Simulation summary

Formula  Space group  Functional  Result
AgCuFeCrO4  R3m  r²SCAN+U  D$_{calc}$ 6.08 g/cm³; energy relative to the most stable decomposition products 32 meV per atom
Ca2Fe2O5  Pnma  r²SCAN+U  net magnetization 0.0 μB per atom